formula  symmetry  system  theory  remark  energy of formation [eV]
CaP₄Ru₆  No. 187  neutral N at an interstitial site (Nᵢ), 33-atom simulation cell, with respect to the elemental phases  optB86b-vdW  doubtful: it includes the strain energy of another functional's geometry  1.5
Zn6S5Se  C222  neutral S vacancy (site 3 of 3), 24-atom cell, from the pure elements  PET-OMAD-S+D3(BJ) (machine-learned potential)  -  3.9
CsH₂N  No. 1  neutral Cs vacancy (V_Cs), 52-atom simulation cell, with respect to the elemental phases  HSE06  doubtful: it includes the strain energy of another functional's geometry  3.0
IrO₄Ti  No. 31  neutral Ti-on-Ir antisite defect (Ti_Ir), 48-atom simulation cell, with respect to the elemental phases  r2SCAN+SOC  -  -7.0
La₂MnNZn  No. 123  neutral N vacancy (V_N), 30-atom simulation cell, with respect to the elemental phases  AM05  doubtful: it includes the strain energy of another functional's geometry  4.3
Ba2Sr2Ca3  R-3m  neutral Ca-on-Ba antisite, 28-atom cell, from the pure elements  HSE06  doubtful: it includes the strain energy of another functional's geometry  0.0
AlNbNiRu  No. 119  neutral Ru-on-Nb antisite defect (Ru_Nb), 32-atom simulation cell, with respect to the elemental phases  SOGGA  doubtful: it includes the strain energy of another functional's geometry  0.9
rock-salt ScN  Fm-3m  neutral Sc vacancy, 32-atom cell, N-rich  PET-MAD-S 1.6 (machine-learned potential)  -  4.3
NbWS2Te2  -  neutral S-on-Te antisite (next to 2 Nb and 1 W) in a sheet, 36-atom cell, from the pure elements  r²SCAN  -  -1.2
SnGe4S2Te3  Cm  neutral Ge vacancy (site 1 of 4), 30-atom cell, from the pure elements  HSE06  doubtful: it includes the strain energy of another functional's geometry  0.0
ordered Zr₀.₇₅Ti₀.₂₅N  No. 2  neutral Zr vacancy (V_Zr) (site 2 of 2), 32-atom simulation cell, with respect to the elemental phases  BEEF-vdW  doubtful: it includes the strain energy of another functional's geometry  2.3
F₄Fr₅H  No. 87  neutral F vacancy (V_F), 30-atom simulation cell, with respect to the elemental phases  HSE06  -  5.8
Al₃CoNi₂Ru₂  No. 160  neutral Co-on-Ru antisite defect (Co_Ru) (8-fold site), 32-atom simulation cell, with respect to the elemental phases  r²SCAN  -  0.3
RbK2LaBr6  R3  neutral K interstitial, 40-atom cell, from the pure elements  PBEsol  -  0.1
TiCr2Mn  F-43m  neutral Ti vacancy, 32-atom cell, from the pure elements  AM05  doubtful: it includes the strain energy of another functional's geometry  3.9
ordered HfSe₁.₅Te₀.₅  No. 156  neutral Hf vacancy (V_Hf) (site 3 of 4), 36-atom simulation cell, with respect to the elemental phases  rMS-RPBEl  doubtful: it includes the strain energy of another functional's geometry  4.1
C₄Ta₃Ti₅  No. 8  neutral Ta vacancy (V_Ta) (site 1 of 3), 24-atom simulation cell, with respect to the elemental phases  PBEsol  -  4.4
Ir₃V₂Zn  No. 123  neutral vanadium vacancy (Vac_V), 24-atom simulation cell, with respect to the elemental phases  SOGGA  doubtful: it includes the strain energy of another functional's geometry  3.0
MgCdZn2O4  R3m  neutral O vacancy (next to 1 Cd and 3 Mg), 32-atom cell, from the pure elements  r²SCAN  -  5.0
BCo₆Zr₂  No. 225  neutral Zr-on-Co antisite defect (Zr_Co), 36-atom simulation cell, with respect to the elemental phases  r²SCAN  -  2.1
In4GaAl3Sb8  Fmm2  neutral Al-on-In antisite, 32-atom cell, from the pure elements  vdW-DF-cx  doubtful: it includes the strain energy of another functional's geometry  -0.2
Co₂Ni₃Pd₃  No. 8  neutral Ni-on-Pd antisite defect (Ni_Pd) (next to 4 Co, 5 Ni and 3 Pd), 24-atom simulation cell, with respect to the elemental phases  r²SCAN  -  0.0
ScMoB2  Amm2  neutral Sc-on-Mo antisite, 28-atom cell, from the pure elements  r2SCAN+SOC  -  0.6
Ba₄O₁₂Sn₃Sr  No. 229  neutral Ba vacancy (V_Ba), 40-atom simulation cell, with respect to the elemental phases  MACE-MPA-0 (machine-learned potential)  -  8.1